With r2SCAN meta-GGA, we obtain for a Ga atom (bonded to 5 O; 3.02 Å from the defect) at an O vacancy holding two H (charge +2; as one H on metal and a hydroxyl; the missing O was bonded to 2 Ga and 1 Zn; nearest metals Ga at 1.8 Å, Ga at 1.9 Å, Zn at 2.5 Å, Zn at 3.9 Å and Ga at 3.9 Å) in amorphous form of InGaZnO4 (remark: such values missed their lab check; a learned potential made the glass) a nuclear quadrupole coupling constant C_Q of ⁷¹Ga of 13.0 MHz and an EFG tensor asymmetry of 0.65.
Calculations on a Si atom (bonded to 3 Ru of the surface) of intact adsorbed SiH3 on clean (0001) surface of ruthenium (coverage 0.99 × 10¹⁴ cm⁻²) with r2SCAN ΔSCF on r2SCAN+rVV10 geometries (remark: its lab check passed, but had no case like this; at best metastable, as a reacted form is lower) yield an EB(Si 2p3/2) (EF = 0, calibrated to one experimental line) of 99.09 eV.
Calculations on gaseous HfEtCl (name: chloro(ethyl)hafnium) with ωB97M-V//ωB97X-D3(BJ) (remark: the spin-orbit correction may lower a closed shell slightly too much) yield a GS spin multiplicity of 1.
Calculations on Ta in place of one Al atom 4.2 Å below the Al/Ni-terminated NiAl(110) surface with rev-vdW-DF2 yield a height h of Ta above the top atoms of the bare surface of -4.11 Å, a Ta offset from the lattice site of 0.06 Å, a d_min(Ta–Ni) of 2.51 Å, a d_min(Ta–Al) of 2.91 Å, a QTAIM charge of Ta of 0.98 e and a greatest distance moved by a host atom of 0.09 Å.
Calculations on Ir(CH2CHCH2)2(CH2CCH2) on the Si-terminated IrSi(011) surface (axes b < a < c) with rev-vdW-DF2 yield a d_min(Ir_ads-Ir_surf) of 2.73 Å, a minimum adsorbate–surface Ir–Si distance of 2.85 Å, a minimum adsorbate–surface C–Si distance of 1.92 Å, a minimum adsorbate–surface C–Ir distance of 2.10 Å, a maximum Ir-C bond length within the adsorbate of 2.16 Å and a maximum C-C bond length within the adsorbate of 1.55 Å.
With HSE06 + transition-state theory with r2SCAN prefactors, we obtain for interstitial H in amorphous In-Ga-Zn oxide (In:Ga:Zn = 5:1:3) (168-atom sample no. 2) (remark: a learned potential made the glass; the activation energy is too high, to judge by measurements) an activation energy of diffusion for the defect in the +1 charge state, 100–400 °C of 1.63 eV and a log10 of the diffusion pre-exponential factor D0 in cm²/s, charge state +1, 100 to 400 °C of -0.2.
With B2GP-PLYP-D3(BJ)//ωB97X-D3(BJ), we obtain for the gas-phase ion-pair formation e⁻ + SiMe2(NCO) → SiMe2⁺ + NCO⁻ + e⁻ (remark: not checked against measurements) a thermodynamic energy threshold E_thr at 0 K of 8.30 eV.
Calculations on a surface Hf atom (bonded to 6 O, and to O of the adsorbate; 1.5 Å below the adsorbate-free surface's top heavy atom; one of 2 alike) beside the adsorbed product of the step O-H* + Hf(OtBu)4 → O-Hf(OtBu)3* + tBuOH on hydroxylated (-111) face of monoclinic-phase HfO2 bearing 2.3 terminal and 2.3 bridging OH groups per square nanometer (coverage 0.76 × 10¹⁴ cm⁻²) with PBEsol ΔSCF on r2SCAN+rVV10 geometries (remark: its lab check passed, but had no case like this; the product may have lower forms; less sure for a transition metal in a compound) yield a Hf 4f7/2 BE shift from the substrate signal of 0.19 eV.
Calculations on substitutional barium on the zirconium site (BaZr) in monoclinic ZrO2 with HSE06 hybrid DFT yield a lowest thermodynamically stable charge state of -2 e.
Calculations on a Zn atom (bonded to 4 O; 3.63 Å from the defect) at interstitial H (charge -1; as a hydroxyl; nearest metals Zn at 2.3 Å, Zn at 2.4 Å, In at 2.5 Å, Ga at 2.6 Å and Ga at 2.8 Å) in amorphous In-Ga-Zn oxide (In:Ga:Zn = 1:1:2) with LAK on r2SCAN geometries (remark: such values missed their lab check; a learned potential made the glass; it may ionize in a larger cell; metals trap two of the electrons, and in HSE06 such forms are almost never as stable as charge +1; the sign means little, as η is near 1) yield an electric quadrupole interaction constant C_Q(⁶⁷Zn) of -35.2 MHz.
With PBE0-D3(BJ)//ωB97X-D3(BJ), we obtain for gaseous ScH2 (name: scandium dihydride) (remark: not checked against measurements) a vertical ionization potential of 6.88 eV, an E(neutral) − E(anion) with both at the neutral equilibrium geometry of 0.71 eV, an adiabatic electron affinity of 0.77 eV and a vertical electron detachment energy of the anion of 0.81 eV.
With LDA on r2SCAN+rVV10 geometries, we obtain for C in place of N at the 180° domain wall on (10-10) in wurtzite AlN (the zigzag inversion boundary IDB*, at +2% biaxial strain across the polar axis, charge -1, one defect per 93 Å² of wall, wall moving held flat) (remark: not checked against measurements; uncorrected for its images' field, which can attract the wall) an activation energy of the single wall step that crosses the defect, taken in the easier direction of 2.237 eV, an activation energy of the single wall step that crosses the defect, taken in the harder direction of 2.263 eV, an overall energy barrier for the domain wall to pass the defect, easier direction of 2.416 eV and an overall energy barrier for the domain wall to pass the defect, harder direction of 2.438 eV.
Calculations on a Ga atom (bonded to 5 O; 3.76 Å from the defect) at an O vacancy (charge 0; the missing O was bonded to 3 In; nearest metals In at 1.7 Å, In at 2.0 Å, In at 2.6 Å, Zn at 3.3 Å and In at 3.6 Å) in amorphous In-Ga-Zn oxide (In:Ga:Zn = 3:1:1) with r2SCAN meta-GGA (remark: not checked against measurements; a learned potential made the glass; with the core hole its sign may differ) yield an initial-state Ga 1s core-level binding energy shift relative to the Ga average in the defect-free film of -0.35 eV and an initial-state Ga 1s core-level shift (CLS) from the same atom's binding energy in the pristine structure of -0.10 eV.
Calculations on the gas-phase dissociative ionization e⁻ + Ir(NMe2) → Ir⁺ + NMe2 + 2 e⁻ with CCSD(T)//ωB97X-D3(BJ) (remark: not checked against measurements; a large triples correction; a ground state's spin is unsure) yield a thermodynamic energy threshold E_thr at 0 K of 11.56 eV.
Calculations on the aqueous cleavage of the Ge-S bond of Ge(OH)3-SGeH3 (a cluster model of sulfur-passivated germanium) by H3PO4 (extra explicit waters: 3, etchant: 1 M, mechanism: associative) with ωB97M-V/C-PCM//B3LYP-D4 (remark: this method missed its lab check) yield a reactant-complex free energy at 25 °C, referenced to the free reactants of 38.2 kJ/mol, a relative Gibbs energy of TS1 (Ge-O bond forming and H transfer, 25 °C, separated reactants taken as zero) of 75.6 kJ/mol, a relative Gibbs energy of the intermediate adduct (25 °C, separated reactants taken as zero) of 20.8 kJ/mol, a free energy of the second transition state (Ge–S bond breaking and hydrogen transfer) with respect to the isolated reactants at 25 °C of 84.3 kJ/mol and a ΔG of the product complex vs. separated reactants (25 °C) of 30.1 kJ/mol.
With HSE06 on r2SCAN geometries, we obtain for an O atom (bonded to 2 Ga and 1 Zn; to 2 Ga and 2 Zn without the defect; 2.49 Å from the defect) at interstitial H (charge +1; as a hydroxyl; nearest metals Zn at 2.2 Å, Zn at 2.4 Å, Zn at 2.5 Å, Ga at 2.7 Å and Zn at 2.9 Å) in amorphous Ga-Zn-O with Ga:Zn = 2:1 (remark: such values missed their lab check; a learned potential made the glass) a ¹⁷O NMR quadrupolar coupling parameter C_Q of -4.02 MHz.
With ωB97M-V//r2SCAN+rVV10, we obtain for the etch step (*Ge)SiF3 + F2(g) → *GeF + SiF4(g) (F2 breaking the last Si-Ge back bond; once the site has reacted with 2 F2; Ge in place of two of the site's Si neighbours) on silicon (100)-(2×1) with a single fluorine on each dimer atom (surface unit cell of 1.18 nm²) (remark: not checked against measurements) an E_rxn, isolated reactants to isolated products of -6.78 eV.
With ωB97M-V//ωB97X-D3(BJ), we obtain for the gas-phase ion-pair formation e⁻ + SbEt → Sb⁻ + C2H5⁺ + e⁻ (remark: not checked against measurements) a thermodynamic energy threshold E_thr at 0 K of 8.87 eV.
Calculations on gaseous PFBr2 (name: dibromofluorophosphine) with ωB97M-V without VV10//ωB97X-D3(BJ) yield a magnitude of the dipole moment of 0.72 D and a static isotropic electronic polarizability α_iso of 10.6 Å³.
Calculations on interstitial molecular H2 in amorphous In-Ga-Zn-O with In:Ga:Zn of 1:1:4 (vs. gas-phase H2, Fermi level set to the CB edge) with HISS (remark: a learned potential made the glass; not checked against measurements) yield an intact-H2 formation energy standard deviation (over sites next to voids, defect charge 0) of 0.11 eV.
Calculations on the gas-phase dissociative electron attachment e⁻ + AsH2Me → AsH2 + CH3⁻ with PBE0-D3(BJ)//ωB97X-D3(BJ) (remark: not checked against measurements) yield a thermodynamic energy threshold E_thr at 0 K of 2.69 eV.
Calculations on an isolated pair of neutral B and Pb atoms (lowest electronic state found, head-on collision, by centre-of-mass energy) with scalar-relativistic MP2 (remark: not checked against measurements) yield a r_min(E = 300 eV) of 0.653 Å and a r_min(E = 1000 eV) of 0.4386 Å.
With ωB97M-V//ωB97X-D3(BJ), we obtain for gaseous FCO (name: fluoroformyl radical) an energy change on structural relaxation of the cation after vertical ionization of -2.02 eV and a change in the anion's energy on relaxing from the neutral's geometry (the anion is much stretched) of -0.97 eV.
Calculations on InMe3 adsorbed on TiN(111), with a full layer of O in the places of the next N, and H on one O in three (molecularly adsorbed at 1.08 per nm²) with r2SCAN+rVV10 (remark: an idealized termination) yield a Bader charge on the adsorbate (net, positive for electron loss) of 0.02 e and a Δφ upon adsorption of 0.57 eV.